Ta<sub>8</sub>ScV<sub>15</sub> (#166) by r²SCAN -> electronic density of states near the Fermi level (within about 0.4 eV) 1.306 states/eV per atom